* CuGa2Te3I in Cm: r²SCAN+rVV10 energy of formation -0.37 eV per atom
* Rb2TiBr6 in Fm-3m: r²SCAN+rVV10 energy of formation -1.71 eV per atom [lab value: formation enthalpy -1517 kJ/mol]
* InScS2 in No. 166: r²SCAN+rVV10 energy of formation -1.51 eV per atom
* TiCs2Cl6 in No. 225: r²SCAN+rVV10 energy of formation -2.24 eV per atom [lab value: formation enthalpy -1797 kJ/mol, or -2.069 eV/atom]
* parkerite-type Bi2Rh3Se2: r²SCAN energy of formation -0.37 eV per atom
* Ba2PCl in No. 166: r²SCAN+rVV10 energy of formation -2.00 eV per atom
* Ag2GeS3 in Cmc21: r²SCAN energy of formation -0.30 eV per atom [lab value: formation enthalpy -198 kJ/mol (298 K, EMF)]
* BiSr2I in No. 166: r²SCAN+rVV10 energy of formation -1.47 eV per atom
* Ag2BaGe2 in No. 139: r²SCAN energy of formation -0.36 eV per atom
* NbMg2N3 in No. 36: r²SCAN energy of formation -1.20 eV per atom
* RhSb in Pnma: r²SCAN energy of formation -0.52 eV per atom
* B20 MnSi: r²SCAN energy of formation -0.33 eV per atom [lab value: formation enthalpy -60 kJ/mol]
* cubic SnK2Cl6 in No. 225: r²SCAN+rVV10 energy of formation -1.79 eV per atom [lab value: formation enthalpy -1482 kJ/mol, or -1.707 eV/atom (cubic)]